First-principles data

CaI₂ (space group Pnnm), (001)-oriented surface, 6.8 Å thick layer by HSE06@PBE → computed bandgap energy 4.49 eV; vs measured: bulk CaI2 (P-3m1): band gap 6.0 eV
ScBi3S2Se2Te2, sheet by HSE06 hybrid DFT → computed bandgap energy 1.73 eV